DFT results

| Formula | Symmetry | observed | Functional | Remark | Result |
|---|---|---|---|---|---|
| spinel mercury chromium sulfide | - | ordered moment 2.71 μB (for Cr, 4.2 K) | r²SCAN+D3 | D3 may have made this false | spin moment at the Cr site 2.78 μB |
| orthorhombic samarium chromite | - | - | HSE06+D3 | 4f moments left out | spin moment at the Cr site 2.38 μB |
| K3Cr2P3S12 | P21/c | - | PBE+D3 | it relaxed far from the starting structure | spin moment at the Cr site 2.55 μB |
| L12 Pt3Cr | - | ordered moment 2.22 μB (for Cr, 300 K, ordered alloy), ordered moment 0.27 μB (Cu3Au type, for Pt, ordered state) | HSE06 hybrid DFT | - | spin moment at the Cr site 3.33 μB; spin moment at the Pt site 0.19 μB |
| Cr2N | P-31m | - | PBE+U | - | spin moment at the Cr site 2.94 μB |
| orthorhombic CrOCl (chromium(III) oxychloride) | Pmmn, orthorhombic | - | PBE0 | - | spin moment at the Cr site 2.47 μB |
| spinel cadmium chromium selenide | Fd-3m, cubic | - | vdW-DF-cx | - | spin moment at the Cr site 2.85 μB |
| A15 IrCr3 | - | - | vdW-DF-cx | - | spin moment at the Cr site 0.69 μB |